Simulation summary

the hcp Ru(0001) / 7.1 C atoms per nm² / fcc Rh(111) junction (listed from the bottom up, strained by up to 0.3%, close-packed rows parallel) was studied in DFT (r2SCAN) (remark: this method missed its lab check; an idealized interface; it has moments that may be an artifact; a lower structure may exist), where its separation energy per unit area at the weakest plane equals 3.72 J m-2.

Within ωB97M-V//ωB97X-D3(BJ), the gas-phase dissociative ionization e⁻ + WF3Cl2 → WF3Cl + Cl⁺ + 2 e⁻ (remark: not checked against measurements; a ground state's spin is unsure) is found to have a thermodynamic threshold energy at 0 K of 16.29 eV.

Within RPBE, Ti_3/WC(0001)-W (clean surface, W-terminated) (lowest-energy structure found, unreacted with the surface) (remark: the same calculation in r2SCAN+rVV10 missed its lab check) is found to have an energy gain per atom on clustering of isolated adatoms (positive if clustering is favorable) of 0.31 eV, a dissociation energy for loss of one atom as an isolated adatom of 0.77 eV, an energy per metal atom referenced to the bulk phase of the metal of 0.22 eV and a per-atom atomisation energy of the adsorbed cluster into gas-phase atoms, leaving the clean slab of 4.59 eV.

Within ωB97M-V//ωB97X-D3(BJ), the gas-phase dissociation PMe3 → PMe2 + CH3 (remark: not checked against measurements) is found to have a BDE(0 K) of 3.15 eV.

The N–H complex (N$_{O}$–H$_{i}$) in sinoite (disilicon dinitride oxide) (net charge +1, electron spin 1/2, roughly Cs local symmetry) was studied in DD-PBE0 on HSE06 geometries, where its total net spin on hydrogen atoms equals 0.03 electrons, its total net spin on nitrogen atoms equals 0.98 electrons, its total net spin on oxygen atoms equals 0.02 electrons and its total net spin on silicon atoms equals -0.03 electrons.

LiRhGa$_{2}$ (Fm$\bar{3}$m) was studied in RPBE + Boltzmann transport (remark: the same calculation in r2SCAN missed its lab check), where its electron-phonon resistivity ρ$_{e}$-ph at T = 295 K equals 21.4 μΩ-cm, its electron-phonon resistivity ρ$_{e}$-ph at T = 373 K equals 27.2 μΩ-cm and its electron-phonon resistivity ρ$_{e}$-ph at T = 673 K equals 48.5 μΩ-cm.

the reaction Ca(OH)$_{2}$(g) + e⁻ → Ca(OH)⁻(g) + OH(g) was studied in B2GP-PLYP-D3(BJ)//ωB97X-D3(BJ) (remark: not checked against measurements), where its thermodynamic threshold energy at 0 K equals 3.80 eV.

the splitting of Ge(OH)$_{3}$-OSiH$_{3}$ (model cluster for the oxide of SiGe) at its Ge–O bond with H$_{2}$PO$_{4}$⁻ as the etchant in aqueous medium (1 M etchant, 3 more waters treated explicitly, associative channel) was studied in ωB97M-V/C-PCM//B3LYP-D4 (remark: this method missed its lab check), where its ΔG(separated reactants → reactant complex) at 25 °C equals -4.3 kJ/mol, its Gibbs free energy of the first transition state (Ge-O bond formation) relative to the separated reactants at 25 °C equals 13.1 kJ/mol, its ΔG$_{IM}$ relative to the sum of the isolated reactants (adduct intermediate, T = 25 °C) equals -3.2 kJ/mol, its relative Gibbs energy of TS2 (Ge-O cleavage and H transfer, 25 °C, separated reactants = 0) equals 19.6 kJ/mol and its G(product complex) − G(separated reactants) at 25 °C equals 6.0 kJ/mol.